Simulation summary

## alpha-quartz silica, Hf_Si-O_i complex, charge -1, spin 1/2, about C1 symmetry, nucleus: O with 1 Si at 1.79 Å, 1 Hf at 2.04 Å and 1 O at 2.05 Å, part of the defect and with the most spin
HSE06 results
principal ¹⁷O hyperfine value (smallest in size): 65.8 MHz
principal ¹⁷O hyperfine value (middle in size): 66.4 MHz
principal ¹⁷O hyperfine value (largest in size): -220 MHz
core-polarization part of the isotropic ¹⁷O hyperfine coupling: 82.1 MHz

## orthorhombic hafnium oxide in Pca2_1, v_O defect, charge -1, spin 1/2, on the O site with 4 Hf at a mean 2.18 Å, about C1 symmetry, nucleus: O with 3 Hf at 2.04 to 2.13 Å, 4.41 Å from the atom with the most spin
HSE06 results
remark: the electron may be partly the host's own
principal ¹⁷O hyperfine value (smallest in size): -4.59 MHz
principal ¹⁷O hyperfine value (middle in size): -4.81 MHz
principal ¹⁷O hyperfine value (largest in size): -10.2 MHz
core-polarization part of the isotropic ¹⁷O hyperfine coupling: 1.16 MHz